Simulation summary

At the r²SCAN+U shifted to the HSE06 gap level, CsZnMnF6 [Imma] shows a RI (long-wavelength limit) of 1.53, an ε<sub>inf</sub> of 2.33, a refractive index at a wavelength of 589 nm of 1.54, an optical anisotropy Δn in the long-wavelength limit of 0.053, a birefringence at a wavelength of 589 nm of 0.059 and an Abbe value of 44.
At the r²SCAN+U+rVV10 level, VCsI<sub>3</sub> [P6<sub>3</sub>/mmc] shows an average atomic basin volume of cesium from Bader analysis of 40.2 Å3, an average atomic basin volume of vanadium from Bader analysis of 13.0 Å3 and an average atomic basin volume of iodine from Bader analysis of 46.5 Å3.